At the HSE06 level, MnH2Te2 (C2/m, No. 12) shows a theoretical band-gap energy of 0.00 eV.
According to r2SCAN+rVV10, FrBi2Cl7 (Cmmm) has a m$_{h}$* (∥ c) of 0.40 mₑ, a m$_{h}$* along a of 0.60 mₑ and a hole effective mass along the b axis of 0.67 mₑ.
According to r²SCAN, Ti$_{4}$V$_{2}$Si$_{3}$C$_{3}$ (C2/c, no. 15) has a reflectance (λ = 450 nm) of 46 %, a reflectance (λ = 550 nm) of 46 %, a reflectance (λ = 633 nm) of 46 % and a reflectance (λ = 650 nm) of 46 %.
According to r2SCAN+rVV10, Fr$_{3}$Ca$_{2}$I$_{2}$Br$_{5}$ (I4/mmm, no. 139) has an electron effective mass of 0.32 mₑ.
At the r²SCAN level, Ni$_{2}$Rh$_{5}$ (I4/mmm, no. 139) shows a magnetization M of 0.43 μB/atom.
At the r²SCAN level, Y$_{2}$Ni$_{4}$RhSi$_{3}$ (P$\bar{4}$m2, no. 115) shows an Y 4d contribution to N(E$_{F}$) in states per eV per Y atom of 0.60, a Ni 3d contribution to N(E$_{F}$) in states per eV per Ni atom of 0.76, a Rh 4d contribution to N(E$_{F}$) in states per eV per Rh atom of 1.24 and a Si 3p contribution to N(E$_{F}$) in states per eV per Si atom of 0.46.
At the r²SCAN level, Sr$_{4}$Hf$_{3}$ZrO$_{12}$ (P$\bar{1}$, no. 2) shows a principal component of the electric field gradient at the zirconium site of 1.05 ×10²¹ V/m², a Zr quadrupolar asymmetry parameter η$_{Q}$ of 0.42, an unsigned quadrupole coupling constant (QCC) of Zr of 4.46 MHz and a Zr NQR frequency ν$_{NQR}$ (highest line) of 1.30 MHz.
According to r²SCAN, MgAg$_{4}$Zn$_{2}$ (I4/mmm, no. 139) has an intraband plasma frequency of 7.36 eV, a root-mean-square Fermi velocity of 10.7 ×10⁵ m/s, a ρ$_{0λ}$ product of 10.4 ×10⁻¹⁶ Ω m², a ħω_p,min of 7.29 eV, a largest principal value of ω$_{p}$ of 7.40 eV and a ρλ along the most favorable axis of 9.76 ×10⁻¹⁶ Ω m².
At the r2SCAN+rVV10 level, K5NpS6 (C2/m) shows a nearest-neighbour bond length d(Np–S) of 2.49 angstrom and a nearest-neighbour bond length d(K–S) of 3.07 angstrom.
According to r²SCAN, La$_{2}$RuSn$_{2}$ (C2/m, no. 12) has a nearest-neighbour bond length d(Ru–Sn) of 2.69 angstrom and a nearest-neighbour bond length d(La–Ru) of 2.97 angstrom.
According to r2SCAN+rVV10 shifted to the HSE06 gap, KGdGeS$_{4}$ (P2$_{1}$, no. 4) has a photon energy hν at the 1 per micron onset of direct absorption of 3.63 eV, a theoretical absorption onset energy minus bandgap of 0.21 eV, a photon energy hν at the 10 per micron onset of direct absorption of 4.00 eV, an absorption coefficient at 589 nm from direct transitions of 0.00 per μm and a theoretical maximum power conversion efficiency of a 0.5 μm thick solar cell from direct absorption of 0.8 %.
According to r²SCAN, V$_{4}$MnSi$_{3}$ (I4/mcm, no. 140) has a largest on-site spin moment (sphere-integrated) of 2.45 Bohr magnetons.
According to r²SCAN, Ta$_{5}$Ru$_{6}$Sb (Immm, no. 71) has an intraband plasma frequency of 3.27 eV, a root-mean-square Fermi velocity of 3.25 ×10⁵ m/s, a ρ$_{0λ}$ product of 16.0 ×10⁻¹⁶ Ω m², a ħω_p,min of 2.29 eV, a largest principal value of ω$_{p}$ of 4.30 eV and a ρλ along the most favorable axis of 9.97 ×10⁻¹⁶ Ω m².
At the HSE06 level, La2Pt4SbAs3 (P-4m2) shows a theoretical E$_{gap}$ with SO coupling of 0.00 eV.
According to HSE06, Rb$_{2}$NaCrBr$_{6}$ (Fm$\bar{3}$m, no. 225) has a theoretical direct band gap of 2.76 eV.
At the r²SCAN level, LiBaGdS$_{3}$ (Cmcm, no. 63) shows an electron effective mass of 0.54 mₑ.
According to r²SCAN, La$_{3}$AgAu$_{2}$ (P4/mmm, no. 123) has a formation energy from the elements of -0.65 eV/atom.
At the r²SCAN level, Rh2ZnIn2 (Immm) shows a shear modulus of 53.9 GPa, a tensile modulus of 143 GPa, a Poisson's ratio of 0.33, a mass density of 9.65 g/cm³, a bulk modulus of elasticity of 137 GPa and a universal elastic anisotropy (A$_{U}$) of 0.36.
At the r2SCAN+rVV10 level, RbPdAsS$_{4}$ (I4/mcm, no. 140) shows a principal component of the electric field gradient at the rubidium site of 2.16 ×10²¹ V/m², a Rb quadrupolar asymmetry parameter η$_{Q}$ of 0.00, an unsigned quadrupole coupling constant (QCC) of Rb of 6.97 MHz, a Rb NQR frequency ν$_{NQR}$ (highest line) of 3.49 MHz, a principal component of the electric field gradient at the arsenic site of -3.16 ×10²¹ V/m² and an As quadrupolar asymmetry parameter η$_{Q}$ of 0.00.
At the HSE06 level, Ba$_{2}$Cr$_{2}$Ti$_{4}$O$_{13}$ (C2/m, no. 12) shows a theoretical direct band gap of 3.66 eV.
At the r²SCAN level, Mg$_{3}$CuGa$_{3}$ (C2/m, no. 12) shows a C$_{44}$ of 28.1 GPa, a C$_{55}$ of 33.3 GPa, a C$_{66}$ of 20.5 GPa, a C$_{15}$ of 2.1 GPa, a C$_{25}$ of 2.8 GPa and a C$_{35}$ of 5.1 GPa.
According to r²SCAN, PdPt$_{6}$Ge (Fmmm, no. 69) has a density of states at the Fermi level of 1.17 per eV per atom.
According to r²SCAN, MgSn(CO$_{3}$)$_{2}$ (R$\bar{3}$, no. 148) has an effective mass of electrons in the (001) plane of 1.1 mₑ and a conduction-band effective mass along c of 6.3 mₑ.
At the r²SCAN level, AuAsF6 (Ia-3) shows a shear modulus of 4.7 GPa, a tensile modulus of 13.5 GPa, a Poisson's ratio of 0.44, a mass density of 5.97 g/cm³, a bulk modulus of elasticity of 40.8 GPa and a universal elastic anisotropy (A$_{U}$) of 7.1.